In₄AlGaP₄As₂ in P2, no. 3, Sn substituting for As, 1 in 4; revPBE (remark: doubtful: it includes the strain energy of another functional's geometry); ΔE_sub: 1.4 eV
TaW(010) surface in Cmmm, no. 65, 6.9 Å film; WC; D(E) averaged from about 0.2 eV below to about 0.2 eV above E_F: 0.935 states/eV per atom
HfZrSi₂O₈ in I4̄, no. 82; PBEsol; calculated largest spacing between adjacent energy levels near the Fermi level: 4.351 eV; calculated HOMO-LUMO gap: 4.351 eV
M'-type LuTaO₄(010) surface, 10.8 Å film; MACE-MPA-0 (machine-learned potential); E_surf: 0.8 J/m^2